## PdTl in P63/mmc, (11-20) surface
r²SCAN results
surface energy per unit area: 0.66 J m⁻²

## GaCd$_{2}$AsS$_{2}$ in Cmc2$_{1}$, orthorhombic, (100) facet
r2SCAN+rVV10 results
surface energy per unit area: 0.59 J m⁻²

## CdAg$_{2}$SiTe$_{4}$ in I$\bar{4}$, tetragonal, (102) facet
r²SCAN results
surface energy per unit area: 0.33 J m⁻²

## TiZrO$_{4}$ in I4$_{1}$/a, tetragonal, (213) facet
r2SCAN+rVV10 results
surface energy per unit area: 1.52 J m⁻²

## La$_{2}$CaSe$_{4}$ in I$\bar{4}$2d, tetragonal, (213) facet
r²SCAN results
surface energy per unit area: 0.64 J m⁻²

## YSbO$_{4}$ in P2/c, monoclinic, (11$\bar{1}$) facet
r²SCAN results
surface energy per unit area: 0.96 J m⁻²

## half-Heusler CoHfSb in F$\bar{4}$3m, cubic, (331) facet, NM calculation
r²SCAN results
remark: may be polar
surface energy per unit area: 2.07 J m⁻²

## Y2Mn3Fe in R-3m, (10-11) surface
r²SCAN results
surface energy per unit area: 1.52 J m⁻²

## NdCrOSeS in C2/m, (20-1) surface
r²SCAN results
surface energy per unit area: 1.15 J m⁻²

## Pt$_{2}$MgBaO$_{6}$ in Cmcm, orthorhombic, (001) facet
r²SCAN results
surface energy per unit area: 0.84 J m⁻²

## Hf$_{2}$LuCs$_{3}$Ge$_{3}$TeO$_{16}$ in Cm, monoclinic, (021) facet
r²SCAN results
surface energy per unit area: 0.75 J m⁻²

## MgPo in P63/mmc, (10-12) surface
r2SCAN+rVV10 results
remark: perhaps lowered by a distortion
surface energy per unit area: 0.46 J m⁻²

## In$_{6}$Cu$_{3}$TlSiTe$_{13}$ in P1, triclinic, (1$\bar{1}$0) facet
r2SCAN+rVV10 results
surface energy per unit area: 0.44 J m⁻²

## PdPb in P63/mmc, (21-30) surface
r²SCAN results
surface energy per unit area: 0.81 J m⁻²

## Ni2SbTe2 in P63/mmc, (0001) surface, no spin
r2SCAN+rVV10 results
surface energy per unit area: 0.24 J m⁻²

## CuGaGeSiAs2P2 in P1, (01-1) surface
r²SCAN results
remark: may be polar
surface energy per unit area: 0.98 J m⁻²

## Nb$_{2}$H$_{3}$ in Fdd2, orthorhombic, (111) facet
r²SCAN results
surface energy per unit area: 1.20 J m⁻²

## Nb$_{9}$Ge$_{2}$Sb in P$\bar{3}$c1, trigonal, (11$\bar{2}$1) facet
r²SCAN results
surface energy per unit area: 2.10 J m⁻²

## BiNbO4 in P2/c, (11-1) surface
r²SCAN results
surface energy per unit area: 0.44 J m⁻²

## Li3Ag2F4 in P-3m1, (01-14) surface
r²SCAN results
surface energy per unit area: 0.65 J m⁻²

## C15 Co$_{2}$Hf, (210) facet
r²SCAN results
surface energy per unit area: 2.63 J m⁻²

## Zr$_{2}$Se$_{2}$S in Fddd, orthorhombic, (100) facet
r²SCAN results
surface energy per unit area: 0.51 J m⁻²

## Sc$_{4}$Ga$_{4}$Ti$_{7}$GeNb$_{4}$Sb$_{4}$O$_{48}$ in Cm, monoclinic, (100) facet
r²SCAN results
surface energy per unit area: 1.14 J m⁻²

## Gd2Fe3Ni7 in P2/m, (10-1) surface
r²SCAN results
surface energy per unit area: 1.92 J m⁻²

## Re$_{2}$Ba$_{2}$O$_{9}$ in P2$_{1}$2$_{1}$2$_{1}$, orthorhombic, (111) facet
GGA-PBEsol results
surface energy per unit area: 0.39 J m⁻²

## Ga$_{4}$GeN$_{5}$ in I$\bar{4}$, tetragonal, (231) facet
r2SCAN+rVV10 results
surface energy per unit area: 1.17 J m⁻²

## TcF4 in I4/mmm, (001) surface
r2SCAN+rVV10 results
surface energy per unit area: 0.30 J m⁻²

## TiV3O in P4/mmm, (102) surface
GGA-PBEsol results
surface energy per unit area: 2.90 J m⁻²

## Sn$_{3}$BaS$_{4}$ in Pm, monoclinic, (110) facet
r2SCAN+rVV10 results
surface energy per unit area: 0.47 J m⁻²

## BeSi$_{2}$S in R3m, rhombohedral, (01$\bar{1}$5) facet
r²SCAN results
remark: may be polar
surface energy per unit area: 1.04 J m⁻²

## β-FeP$_{4}$ in C2/c, monoclinic, (130) facet, NM calculation
r²SCAN results
remark: may be polar
surface energy per unit area: 1.42 J m⁻²

## L12 ZnCu$_{3}$, (100) facet
r²SCAN results
surface energy per unit area: 1.62 J m⁻²